Computed values

[r2SCAN+D3(BJ)] Bi4SeTe5 in P2/m: mean interatomic distance between bismuth and its 6 nearest neighbouring atoms = 3.114 Å
[PBEsol] SnBi₃AsS₇ in Cm, No. 8: mean interatomic distance between bismuth and its 6 nearest neighbouring atoms = 2.838 Å, mean interatomic distance between arsenic and its 6 nearest neighbouring atoms = 2.626 Å